DFT results

We ran DD-RSH-CAM on the point defect Ta_i in CdMg3Te4 [P-43m] (atomically ordered alloy) (remark: a lower state may be missing; this method missed its lab check on levels) and found that its zero phonon line (hole capture at charge +1) is 2.27 eV, its relaxation energy (hole capture at charge +1) is 0.42 eV, its mean phonon energy (hole capture at charge +1) is 19 meV, its lower bound on the Huang Rhys factor (hole capture at charge +1) is 22.4, its classical barrier to nonradiative capture (hole capture at charge +1) is 2.03 eV and its emission peak if radiative (hole capture at charge +1) is 1.85 eV.

We ran DD-RSH-CAM on Pd on Hf's site in HfZrO4 [P-1] (an ordered alloy) and found that its zero phonon line (electron capture at charge -1) is 3.53 eV, its relaxation energy (electron capture at charge -1) is 1.93 eV, its mean phonon energy (electron capture at charge -1) is 49 meV, its classical barrier to nonradiative capture (electron capture at charge -1) is 0.33 eV, its emission peak if radiative (electron capture at charge -1) is 1.60 eV and its emission width at 300 K (electron capture at charge -1) is 0.84 eV.

We ran HSE06 on As on Ga's site in Ga3AlP4 [P-43m] (an ordered alloy) and found that its zero phonon line (hole capture at charge 0) is 1.25 eV, its relaxation energy (hole capture at charge 0) is 0.18 eV, its mean phonon energy (hole capture at charge 0) is 39 meV, its lower bound on the Huang Rhys factor (hole capture at charge 0) is 4.5, its classical barrier to nonradiative capture (hole capture at charge 0) is 1.64 eV and its emission peak if radiative (hole capture at charge 0) is 1.08 eV.

We ran r²SCAN with HSE06 band edges on the point defect Pd_C in silicon carbodiimide nitride [Aea2] and found that its zero phonon line (electron capture at charge 0) is 3.07 eV, its relaxation energy (electron capture at charge 0) is 0.91 eV, its mean phonon energy (electron capture at charge 0) is 75 meV, its classical barrier to nonradiative capture (electron capture at charge 0) is 1.28 eV and its emission width at 300 K (electron capture at charge 0) is 0.65 eV.